{"formula": "TaGa2", "sg": "No. 123", "xc": "AM05", "V/N [Å³ per atom]": 20.1}
{"formula": "MgPbSe2", "sg": "No. 31", "xc": "DFT-r2SCAN", "V/N [Å³ per atom]": 27.2}
{"formula": "RhSb", "sg": "P63/mmc", "xc": "DFT-HSE06", "lowest Γ-point phonon frequency excluding acoustic modes (imaginary reported as negative) [cm⁻¹]": 107.1}
{"formula": "MgTiN2", "sg": "No. 166", "case": "at 4.5 GPa", "xc": "DFT-PBEsol", "V/N [Å³ per atom]": 9.5}